Simulation summary

| Crystal | Symmetry | Case | Method | Defect's Huang-Rhys factor | Room-temperature width of the acceptor's emission band [eV] |
|---|---|---|---|---|---|
| In4GeS4 | Pa-3 | Cd on In's site | the study of a defect (r2SCAN, along one configuration coordinate) | 15.3 | 0.33 |
| Re3Se4Br | P2_1/c | As-on-Se substitution (AsSe) | the study of a defect (r2SCAN+rVV10, along one configuration coordinate) | 4.3 | 0.18 |
| hexagonal BN | - | Be-on-B substitution (BeB) | the study of a defect (r2SCAN+rVV10, along one configuration coordinate) | 1.9 | 0.537 |
| 6H-SiC | P6_3mc | B-on-C substitution (BC) | the study of a defect (r2SCAN, along one configuration coordinate) | 3.7 | 0.42 |